Calculated properties

the isolated neutral Ru–Pd diatomic system (lowest electronic state found, relative to the separate atoms) was studied in scalar-relativistic r²SCAN (remark: not checked against measurements), where its interaction energy (1.4 Å apart) equals 28.28 eV, its interaction energy (1.5 Å apart) equals 16.77 eV, its interaction energy (1.6 Å apart) equals 9.477 eV, its interaction energy (1.8 Å apart) equals 1.826 eV, its interaction energy (2 Å apart) equals -1.360 eV and its interaction energy (2.2 Å apart) equals -2.303 eV.

Within scalar-relativistic CCSD(T), an isolated pair of neutral Rb and Sr atoms (lowest electronic state found, relative to the separate atoms) (remark: not checked against measurements) is found to have an interaction energy (1.5 Å apart) of 38.34 eV, an interaction energy (1.6 Å apart) of 28.23 eV, an interaction energy (1.8 Å apart) of 15.80 eV, an interaction energy (2 Å apart) of 9.142 eV, an interaction energy (2.2 Å apart) of 5.592 eV and an interaction energy (2.4 Å apart) of 3.666 eV.

Within scalar-relativistic Hartree-Fock, an isolated pair of neutral K and Xe atoms (lowest electronic state found, relative to the separate atoms) (remark: not checked against measurements) is found to have an interaction energy (0.25 Å apart) of 10533.7 eV, an interaction energy (0.3 Å apart) of 6884.3 eV, an interaction energy (0.35 Å apart) of 4649.8 eV, an interaction energy (0.4 Å apart) of 3277.3 eV, an interaction energy (0.45 Å apart) of 2396.6 eV and an interaction energy (0.5 Å apart) of 1803.8 eV.

Within scalar-relativistic r²SCAN, an isolated pair of neutral Pd and Xe atoms (lowest electronic state found, relative to the separate atoms) (remark: not checked against measurements) is found to have an interaction energy (0.35 Å apart) of 9181.7 eV, an interaction energy (0.4 Å apart) of 6371.5 eV, an interaction energy (0.45 Å apart) of 4618.1 eV, an interaction energy (0.5 Å apart) of 3430.8 eV, an interaction energy (0.6 Å apart) of 1946.7 eV and an interaction energy (0.7 Å apart) of 1129.1 eV.

an isolated pair of neutral Nb and I atoms (lowest electronic state found, relative to the separate atoms) was studied in scalar-relativistic MP2 (remark: not checked against measurements), where its interaction energy (0.8 Å apart) equals 626.9 eV, its interaction energy (0.9 Å apart) equals 399.0 eV, its interaction energy (1 Å apart) equals 264.3 eV, its interaction energy (1.1 Å apart) equals 177.8 eV, its interaction energy (1.2 Å apart) equals 119.9 eV and its interaction energy (1.3 Å apart) equals 81.41 eV.

the isolated neutral B–Tc diatomic system (lowest electronic state found, relative to the separate atoms) was studied in scalar-relativistic PBE0 (remark: not checked against measurements), where its interaction energy (0.125 Å apart) equals 9914.3 eV, its interaction energy (0.15 Å apart) equals 7165.1 eV, its interaction energy (0.2 Å apart) equals 4203.3 eV, its interaction energy (0.25 Å apart) equals 2720.0 eV, its interaction energy (0.3 Å apart) equals 1815.1 eV and its interaction energy (0.35 Å apart) equals 1238.8 eV.

an isolated pair of neutral Y and Xe atoms (lowest electronic state found, relative to the separate atoms) was studied in scalar-relativistic r²SCAN (remark: not checked against measurements), where its interaction energy (0.35 Å apart) equals 8241.7 eV, its interaction energy (0.4 Å apart) equals 5651.3 eV, its interaction energy (0.45 Å apart) equals 4045.8 eV, its interaction energy (0.5 Å apart) equals 3008.6 eV, its interaction energy (0.6 Å apart) equals 1749.7 eV and its interaction energy (0.7 Å apart) equals 1034.2 eV.

Within scalar-relativistic r²SCAN, the isolated neutral Ne–Al diatomic system (lowest electronic state found, relative to the separate atoms) (remark: not checked against measurements) is found to have an interaction energy (0.4 Å apart) of 633.8 eV, an interaction energy (0.45 Å apart) of 466.1 eV, an interaction energy (0.5 Å apart) of 354.5 eV, an interaction energy (0.6 Å apart) of 225.9 eV, an interaction energy (0.7 Å apart) of 148.8 eV and an interaction energy (0.8 Å apart) of 88.31 eV.

Within scalar-relativistic Hartree-Fock, the isolated neutral In–Xe diatomic system (lowest electronic state found, relative to the separate atoms) (remark: not checked against measurements) is found to have an interaction energy (1.4 Å apart) of 65.34 eV, an interaction energy (1.5 Å apart) of 46.45 eV, an interaction energy (1.6 Å apart) of 33.42 eV, an interaction energy (1.8 Å apart) of 17.70 eV, an interaction energy (2 Å apart) of 9.591 eV and an interaction energy (2.2 Å apart) of 5.322 eV.

Within scalar-relativistic r²SCAN, the isolated neutral Sc–La diatomic system (lowest electronic state found, relative to the separate atoms) (remark: not checked against measurements; r2SCAN's free La atom has a configuration that isn't the lowest in CCSD(T)) is found to have an interaction energy (1.6 Å apart) of 13.61 eV, an interaction energy (1.8 Å apart) of 4.824 eV, an interaction energy (2 Å apart) of 0.628 eV, an interaction energy (2.2 Å apart) of -1.010 eV and an interaction energy (2.4 Å apart) of -1.602 eV.

Within scalar-relativistic PBE0, the isolated neutral Ti–W diatomic system (lowest electronic state found, relative to the separate atoms) (remark: not checked against measurements; lacks spin-orbit coupling, which matters here) is found to have an interaction energy (1 Å apart) of 125.4 eV, an interaction energy (1.1 Å apart) of 74.36 eV, an interaction energy (1.2 Å apart) of 43.39 eV, an interaction energy (1.3 Å apart) of 24.34 eV, an interaction energy (1.4 Å apart) of 12.82 eV and an interaction energy (1.5 Å apart) of 5.962 eV.

Within scalar-relativistic r²SCAN, the isolated neutral La–Au diatomic system (lowest electronic state found, relative to the separate atoms) (remark: not checked against measurements; r2SCAN's free La atom has a configuration that isn't the lowest in CCSD(T)) is found to have an interaction energy (2 Å apart) of 0.853 eV, an interaction energy (2.2 Å apart) of -1.823 eV and an interaction energy (2.4 Å apart) of -3.061 eV.

Within scalar-relativistic MP2, an isolated pair of neutral Cd atoms (lowest electronic state found, relative to the separate atoms) (remark: not checked against measurements) is found to have an interaction energy (1.8 Å apart) of 9.485 eV, an interaction energy (2 Å apart) of 4.178 eV, an interaction energy (2.2 Å apart) of 1.825 eV, an interaction energy (2.4 Å apart) of 0.767 eV, an interaction energy (2.6 Å apart) of 0.287 eV and an interaction energy (2.8 Å apart) of 0.069 eV.

Within scalar-relativistic PBE0, the isolated neutral C–P diatomic system (lowest electronic state found, relative to the separate atoms) (remark: not checked against measurements) is found to have an interaction energy (0.3 Å apart) of 970.2 eV, an interaction energy (0.35 Å apart) of 672.8 eV, an interaction energy (0.4 Å apart) of 477.2 eV, an interaction energy (0.45 Å apart) of 346.3 eV, an interaction energy (0.5 Å apart) of 257.2 eV and an interaction energy (0.6 Å apart) of 151.7 eV.

Within scalar-relativistic MP2, the isolated neutral B–V diatomic system (lowest electronic state found, relative to the separate atoms) (remark: not checked against measurements) is found to have an interaction energy (0.35 Å apart) of 732.4 eV, an interaction energy (0.4 Å apart) of 524.4 eV, an interaction energy (0.45 Å apart) of 388.2 eV, an interaction energy (0.5 Å apart) of 293.6 eV, an interaction energy (0.6 Å apart) of 169.1 eV and an interaction energy (0.7 Å apart) of 95.23 eV.

the isolated neutral Mg–La diatomic system (lowest electronic state found, relative to the separate atoms) was studied in scalar-relativistic Hartree-Fock (remark: not checked against measurements), where its interaction energy (2 Å apart) equals 5.712 eV, its interaction energy (2.2 Å apart) equals 3.283 eV, its interaction energy (2.4 Å apart) equals 1.790 eV, its interaction energy (2.6 Å apart) equals 0.881 eV and its interaction energy (2.8 Å apart) equals 0.378 eV.

an isolated pair of neutral Ca and Re atoms (lowest electronic state found, relative to the separate atoms) was studied in scalar-relativistic ωB97M-V (remark: not checked against measurements), where its interaction energy (0.3 Å apart) equals 8541.7 eV, its interaction energy (0.35 Å apart) equals 5708.9 eV, its interaction energy (0.4 Å apart) equals 3921.7 eV, its interaction energy (0.45 Å apart) equals 2748.2 eV, its interaction energy (0.5 Å apart) equals 1974.0 eV and its interaction energy (0.6 Å apart) equals 1090.2 eV.

Within scalar-relativistic PBE0, the isolated neutral Be–Lu diatomic system (lowest electronic state found, relative to the separate atoms) (remark: not checked against measurements) is found to have an interaction energy (0.45 Å apart) of 626.1 eV, an interaction energy (0.5 Å apart) of 456.2 eV, an interaction energy (0.6 Å apart) of 257.9 eV, an interaction energy (0.7 Å apart) of 155.6 eV, an interaction energy (0.8 Å apart) of 96.94 eV and an interaction energy (0.9 Å apart) of 61.10 eV.

Within scalar-relativistic r²SCAN, the isolated neutral Ne–Sn diatomic system (lowest electronic state found, relative to the separate atoms) (remark: not checked against measurements) is found to have an interaction energy (1.1 Å apart) of 55.45 eV, an interaction energy (1.2 Å apart) of 34.67 eV, an interaction energy (1.3 Å apart) of 21.84 eV, an interaction energy (1.4 Å apart) of 13.90 eV, an interaction energy (1.5 Å apart) of 8.941 eV and an interaction energy (1.6 Å apart) of 5.813 eV.

Within scalar-relativistic PBE0, the isolated neutral Rb–La diatomic system (lowest electronic state found, relative to the separate atoms) (remark: not checked against measurements) is found to have an interaction energy (0.35 Å apart) of 8097.3 eV, an interaction energy (0.4 Å apart) of 5532.2 eV, an interaction energy (0.45 Å apart) of 3942.7 eV, an interaction energy (0.5 Å apart) of 2915.3 eV, an interaction energy (0.6 Å apart) of 1690.5 eV and an interaction energy (0.7 Å apart) of 995.2 eV.

an isolated pair of neutral Be and Na atoms (lowest electronic state found, relative to the separate atoms) was studied in scalar-relativistic r²SCAN (remark: not checked against measurements), where its interaction energy (0.6 Å apart) equals 91.69 eV, its interaction energy (0.7 Å apart) equals 54.66 eV, its interaction energy (0.8 Å apart) equals 34.04 eV, its interaction energy (0.9 Å apart) equals 22.34 eV, its interaction energy (1 Å apart) equals 15.50 eV and its interaction energy (1.1 Å apart) equals 11.30 eV.

an isolated system of two neutral cesium atoms (lowest electronic state found, relative to the separate atoms) was studied in scalar-relativistic ωB97M-V (remark: not checked against measurements), where its interaction energy (0.35 Å apart) equals 10644.7 eV, its interaction energy (0.4 Å apart) equals 7375.2 eV, its interaction energy (0.45 Å apart) equals 5280.3 eV, its interaction energy (0.5 Å apart) equals 3845.6 eV, its interaction energy (0.6 Å apart) equals 2118.1 eV and its interaction energy (0.7 Å apart) equals 1296.1 eV.

Within scalar-relativistic Hartree-Fock, the isolated neutral Co–La diatomic system (lowest electronic state found, relative to the separate atoms) (remark: not checked against measurements) is found to have an interaction energy (1.3 Å apart) of 35.42 eV, an interaction energy (1.4 Å apart) of 23.27 eV, an interaction energy (1.5 Å apart) of 15.90 eV, an interaction energy (1.6 Å apart) of 11.56 eV, an interaction energy (1.8 Å apart) of 7.149 eV and an interaction energy (2 Å apart) of 4.413 eV.

the isolated neutral Li–Ru diatomic system (lowest electronic state found, relative to the separate atoms) was studied in scalar-relativistic ωB97M-V (remark: not checked against measurements), where its interaction energy (1.4 Å apart) equals 3.101 eV, its interaction energy (1.5 Å apart) equals 1.888 eV, its interaction energy (1.6 Å apart) equals 0.956 eV, its interaction energy (1.8 Å apart) equals -0.269 eV and its interaction energy (2 Å apart) equals -1.048 eV.

the isolated neutral C–Lu diatomic system (lowest electronic state found, relative to the separate atoms) was studied in scalar-relativistic CCSD(T) (remark: not checked against measurements), where its interaction energy (0.6 Å apart) equals 360.8 eV, its interaction energy (0.7 Å apart) equals 207.2 eV, its interaction energy (0.8 Å apart) equals 119.2 eV, its interaction energy (0.9 Å apart) equals 68.46 eV, its interaction energy (1 Å apart) equals 39.48 eV and its interaction energy (1.1 Å apart) equals 22.83 eV.

Within scalar-relativistic r²SCAN, the isolated neutral Mg–Fe diatomic system (lowest electronic state found, relative to the separate atoms) (remark: not checked against measurements) is found to have an interaction energy (0.45 Å apart) of 855.5 eV, an interaction energy (0.5 Å apart) of 626.3 eV, an interaction energy (0.6 Å apart) of 361.1 eV, an interaction energy (0.7 Å apart) of 224.4 eV, an interaction energy (0.8 Å apart) of 143.0 eV and an interaction energy (0.9 Å apart) of 90.05 eV.

the isolated neutral Ge–Cd diatomic system (lowest electronic state found, relative to the separate atoms) was studied in scalar-relativistic LDA (remark: not checked against measurements), where its interaction energy (0.3 Å apart) equals 9428.4 eV, its interaction energy (0.4 Å apart) equals 4433.3 eV, its interaction energy (0.45 Å apart) equals 3169.0 eV, its interaction energy (0.5 Å apart) equals 2251.6 eV, its interaction energy (0.6 Å apart) equals 1214.8 eV and its interaction energy (0.7 Å apart) equals 713.9 eV.

the isolated neutral S–Nb diatomic system (lowest electronic state found, relative to the separate atoms) was studied in scalar-relativistic LDA (remark: not checked against measurements), where its interaction energy (0.5 Å apart) equals 1219.0 eV, its interaction energy (0.6 Å apart) equals 696.3 eV, its interaction energy (0.7 Å apart) equals 429.9 eV, its interaction energy (0.8 Å apart) equals 274.1 eV, its interaction energy (0.9 Å apart) equals 174.0 eV and its interaction energy (1 Å apart) equals 109.1 eV.

Within scalar-relativistic PBE0, the isolated neutral N–Se diatomic system (lowest electronic state found, relative to the separate atoms) (remark: not checked against measurements) is found to have an interaction energy (0.9 Å apart) of 62.15 eV, an interaction energy (1 Å apart) of 34.29 eV, an interaction energy (1.1 Å apart) of 17.28 eV, an interaction energy (1.2 Å apart) of 7.197 eV, an interaction energy (1.3 Å apart) of 1.436 eV and an interaction energy (1.4 Å apart) of -1.669 eV.

Within scalar-relativistic MP2, the isolated neutral B–In diatomic system (lowest electronic state found, relative to the separate atoms) (remark: not checked against measurements) is found to have an interaction energy (0.9 Å apart) of 68.60 eV, an interaction energy (1 Å apart) of 44.18 eV, an interaction energy (1.1 Å apart) of 28.97 eV, an interaction energy (1.2 Å apart) of 19.01 eV, an interaction energy (1.3 Å apart) of 12.25 eV and an interaction energy (1.4 Å apart) of 7.567 eV.

Within scalar-relativistic MP2, an isolated pair of neutral Na and Ga atoms (lowest electronic state found, relative to the separate atoms) (remark: not checked against measurements) is found to have an interaction energy (1 Å apart) of 54.84 eV, an interaction energy (1.1 Å apart) of 34.97 eV, an interaction energy (1.2 Å apart) of 23.13 eV, an interaction energy (1.3 Å apart) of 15.83 eV, an interaction energy (1.4 Å apart) of 11.13 eV and an interaction energy (1.5 Å apart) of 7.977 eV.

Within scalar-relativistic MP2, the isolated neutral Ga–Xe diatomic system (lowest electronic state found, relative to the separate atoms) (remark: not checked against measurements) is found to have an interaction energy (0.7 Å apart) of 804.4 eV, an interaction energy (0.8 Å apart) of 489.3 eV, an interaction energy (0.9 Å apart) of 300.2 eV, an interaction energy (1 Å apart) of 189.3 eV, an interaction energy (1.1 Å apart) of 123.6 eV and an interaction energy (1.2 Å apart) of 83.15 eV.